Computed values

At the optB88-vdW//rev-vdW-DF2 level, the surface step Si₃H₈* + F* → SiH₃SiH₂SiH₂* + HF* on Si-terminated tetragonal MoSi₂(112) with 14.5 F per nm² already adsorbed (simulation cell of 1.24 nm² in the surface plane) (remark: the same calculation in rev-vdW-DF2 missed its lab check on clean surfaces' barriers; the surface itself rearranges; an adsorbed state may be short-lived; the layer rearranges into a higher form than its reference, and a lower one may exist; the layer has a lower arrangement that the search missed; the barrier may be far too high, as the path may not begin at the reactant's lowest pose; may include a further rebuilding of the surface) shows a reverse activation barrier from the separately adsorbed products of 2.07 eV.
At the RPBE//rev-vdW-DF2 level, the reaction HCHO* → CH2* + O* on Mo(110) precovered with 12.5 CO per nm² (1.12 nm² cell) shows a reverse activation barrier from the separately adsorbed products of 2.03 eV and an energy of the transition state less that on the clean surface, both relative to the gas of 2.85 eV.
At the r²SCAN+rVV10//rev-vdW-DF2 level, H₂* → 2 H* on acac-precovered Ir(211) (2.2 acac/nm²) (1.82 nm² cell, acac: acetylacetonate) (remark: the same calculation in rev-vdW-DF2 missed its lab check on clean surfaces' barriers; the saddle is mainly another motion than the bond's breaking) shows a reverse activation barrier from the separately adsorbed products of 1.27 eV and an energy of the transition state relative to the gas-phase reactant of 0.02 eV.
According to rev-vdW-DF2, MoO₂Br₂* + Si* → MoO₂Br* + SiBr* at the Si-terminated (110) facet of Mo₃Si with 17.7 Si per nm² already preadsorbed (simulation cell of 1.35 nm² in the surface plane) (remark: this method missed its lab check on clean surfaces' barriers; the surface itself rearranges; the layer rearranges into a higher form than its reference, and a lower one may exist; the search may have missed a lower arrangement of the layer; a lower path, on which other bonds change too, may exist) has a reverse activation barrier from the separately adsorbed products of 0.87 eV and an energy of the transition state less that on the clean surface, both relative to the gas of 0.87 eV.
According to RPBE//rev-vdW-DF2, the reaction N2H4* → 2 NH2* on Rh(211) precovered with 1.7 hfac per nm² (1.78 nm² cell, hfac: hexafluoroacetylacetonate) (remark: the layer has a lower arrangement that the search missed; the search may have missed a lower arrangement of the layer) has a reverse activation barrier from the separately adsorbed products of 2.23 eV.
According to optB88-vdW//rev-vdW-DF2, HCl* dissociation to Cl* + H* on Cl-precovered (9.1 nm⁻²) Si-terminated NbSi₂(101̄2) (simulation cell of 1.53 nm² in the surface plane) (remark: the same calculation in rev-vdW-DF2 missed its lab check on clean surfaces' barriers; the surface itself rearranges; the layer rearranges into a higher form than its reference, and a lower one may exist; the layer rearranges into a lower form than its reference; the layer has a lower arrangement that the search missed; counts from the reactant's rearranged layer; the search may have missed a lower arrangement of the layer; may include a further rebuilding of the surface) has a reverse activation barrier from the separately adsorbed products of 2.17 eV.
At the r²SCAN+rVV10//rev-vdW-DF2 level, the reaction SiH2I2* → SiHI2* + H* on Si-terminated C54-TiSi2(111) precovered with 4.4 CH3CH(CH3)O per nm² (1.36 nm² cell) (remark: the same calculation in rev-vdW-DF2 missed its lab check on clean surfaces' barriers; the surface itself rearranges; the layer rearranges into a higher form than its reference, and a lower one may exist; the layer has a lower arrangement that the search missed; counts from the reactant's rearranged layer; the top may be too high, as its layer is in a higher form than the reactant's; the search may have missed a lower arrangement of the layer) shows a reverse activation barrier from the separately adsorbed products of 1.71 eV.
At the optB88-vdW//rev-vdW-DF2 level, the reaction Si3H8* → SiH3SiH2SiH2* + H* on Si-terminated MnP-type RhSi(011) (axes b < a < c) precovered with 4.4 PF3 per nm² (simulation cell of 1.58 nm² in the surface plane) (remark: the same calculation in rev-vdW-DF2 missed its lab check on clean surfaces' barriers; the saddle has no imaginary mode on a rigid slab) shows a reverse activation barrier from the separately adsorbed products of 0.45 eV.
At the RPBE//rev-vdW-DF2 level, the reaction Si3H8* → SiH3SiH2* + SiH3* on Ni/Si-terminated NiSi(111) precovered with 1.9 dmap per nm² (1.54 nm² cell, dmap: 1-dimethylamino-2-propoxide) (remark: the layer has a lower arrangement that the search missed; getting through the layer probably has a higher barrier; only an estimate, as no saddle converged) shows a reverse activation barrier from the separately adsorbed products of 2.22 eV and an energy of the transition state relative to the gas-phase reactant of 1.66 eV.
According to RPBE//rev-vdW-DF2, the reaction TaBr* → Ta* + Br* on Al-terminated Al₃Ta(110) precovered with 6.5 Al per nm² (simulation cell of 1.4 nm² in the surface plane) (remark: an adsorbed state may be short-lived; the barrier may be too high, as the path starts above the reactants' lowest state; the surface itself rearranges) has a reverse activation barrier from the separately adsorbed products of 0.17 eV.
According to rev-vdW-DF2, SiH₃CH₃* → SiH₂CH₃* + H* on Co/Si-terminated CoSi(100) with 1.3 iPr-amd per nm² (1.56 nm² cell, iPr-amd: N,N'-diisopropylacetamidinate) (remark: this method missed its lab check on clean surfaces' barriers) has a reverse activation barrier from the separately adsorbed products of 0.63 eV and an energy of the transition state relative to the gas-phase reactant of -0.94 eV.
According to rev-vdW-DF2, the reaction Si3H8* + Cl* → SiH3SiH2SiH2* + HCl* on Ni-terminated δ-Ni2Si(100) (axes b < a < c) precovered with 5.7 Cl per nm² (1.05 nm² cell) (remark: this method missed its lab check on clean surfaces' barriers; an adsorbed state may be short-lived; an adsorbate has partly split; the barrier may be too high, as the path starts above the reactants' lowest state; the layer rearranges into a higher form than its reference, and a lower one may exist; close to its periodic image, so may depend on the cell's size) has a reverse activation barrier from the separately adsorbed products of 1.65 eV.
According to rev-vdW-DF2, SiH₃Cl* → SiH₃* + Cl* on Ru/Si-terminated RuSi(110) (CsCl-type) with 14.4 Si per nm² already adsorbed (simulation cell of 0.97 nm² in the surface plane) (remark: this method missed its lab check on clean surfaces' barriers; the surface itself rearranges) has a reverse activation barrier from the separately adsorbed products of 1.41 eV.
According to RPBE//rev-vdW-DF2, the surface reaction SiH₃Cl* → SiH₂Cl* + H* on silicon-terminated CoSi₂(111) precovered with 1.8 PF₃/nm² (simulation cell of 1.12 nm² in the surface plane) (remark: the saddle is mainly another motion than the bond's breaking; DFT didn't follow the whole path) has a reverse activation barrier from the separately adsorbed products of 1.31 eV.
At the optB88-vdW//rev-vdW-DF2 level, the elementary step NiCl₂* → NiCl* + Cl* on NiAl(110) (Al/Ni termination) precovered with 7.5 Cl nm⁻² (simulation cell of 0.94 nm² in the surface plane) (remark: the same calculation in rev-vdW-DF2 missed its lab check on clean surfaces' barriers; the saddle has no imaginary mode on a rigid slab; the layer rearranges into a higher form than its reference, and a lower one may exist) shows a reverse activation barrier from the separately adsorbed products of 0.99 eV, an energy of the transition state relative to the gas-phase reactant of -1.96 eV and an energy of the transition state less that on the clean surface, both relative to the gas of 0.90 eV.
According to r²SCAN+rVV10//rev-vdW-DF2, the surface reaction HCOOH(ads) → HCO(ads) + OH(ads) on CO-covered Ru(0001) (5.9 CO per nm²) (simulation cell of 1.02 nm² in the surface plane) (remark: the same calculation in rev-vdW-DF2 missed its lab check on clean surfaces' barriers; an adsorbed state may be short-lived) has a reverse activation barrier from the separately adsorbed products of 0.90 eV.